First-principles data

## BaSrPdAg (space group Amm2, orthorhombic), biaxially strained by -1% in the (001) plane
r2SCAN meta-GGA results
lattice constant a: 4.725 Å
b-axis lattice constant: 4.395 Å
cell length c: 11.94 Å
mass density: 5.884 g/cc
mean nearest-neighbour (NN) spacing: 3.085 Å
d$_{min}$(Sr–first shell): 3.244 Å

## CdBr3 (space group C2)
DFT (PBEsol) results
lattice constant a: 12.14 Å
b-axis lattice constant: 6.286 Å
mass density: 4.094 g/cc
mean nearest-neighbour (NN) spacing: 2.578 Å
conventional unit cell angle β: 123.3 °

## Ba$_{2}$ScBiO$_{6}$ (space group R$\bar{3}$, rhombohedral)
DFT (PBEsol) results
lattice constant a: 5.904 Å
cell length c: 14.43 Å
mass density: 7.144 g/cc
mean nearest-neighbour (NN) spacing: 2.230 Å

## K$_{2}$TlVSe$_{4}$ (space group I$\bar{4}$2m, tetragonal)
HSE06 hybrid DFT results
lattice constant a: 8.014 Å
cell length c: 7.799 Å
mass density: 4.306 g/cc
mean nearest-neighbour (NN) spacing: 2.637 Å
d$_{min}$(K–first shell): 3.307 Å
distance from potassium to the furthest atom in its first coordination sphere: 3.307 Å

## HfSeH$_{2}$ (space group R$\bar{3}$m, rhombohedral), biaxially strained by -2% in the (0001) plane
HSE06+D3 results
lattice constant a: 3.387 Å
cell length c: 29.53 Å
mass density: 8.813 g/cc
mean nearest-neighbour (NN) spacing: 2.159 Å
d$_{min}$(Se–first shell): 2.620 Å
distance from selenium to the furthest atom in its first coordination sphere: 2.823 Å

## Si2SSe3 (space group Cm)
r2SCAN+D3(BJ) results
lattice constant a: 11.35 Å
b-axis lattice constant: 5.751 Å
cell length c: 5.803 Å
mass density: 3.308 g/cc
mean nearest-neighbour (NN) spacing: 2.209 Å
conventional unit cell angle β: 120.5 °

## ordered Al$_{1.5}$Ga$_{0.5}$CO (space group Fmm2, orthorhombic), +1.6% [010] uniaxial strain
r2SCAN meta-GGA results
lattice constant a: 6.560 Å
b-axis lattice constant: 6.733 Å
cell length c: 8.325 Å
mass density: 3.734 g/cc
mean nearest-neighbour (NN) spacing: 1.914 Å
d$_{min}$(Ga–first shell): 1.906 Å

## ordered SrScIn$_{0.75}$Ga$_{0.25}$ (space group I4mm, tetragonal), +2% [110] uniaxial strain
DFT (PBEsol) results
lattice constant a: 6.999 Å
cell length c: 14.98 Å
mass density: 4.275 g/cc
mean nearest-neighbour (NN) spacing: 3.009 Å
d$_{min}$(In–first shell): 2.926 Å
distance from indium to the furthest atom in its first coordination sphere: 3.671 Å